DFT results

Cu₂SiGeO₆ (space group #25) was studied in SOGGA (remark: doubtful: it includes the strain energy of another functional's geometry), where its energy of mixing from CuSiO3 and CuGeO3 in the Pmma structure equals 19.73 meV/atom.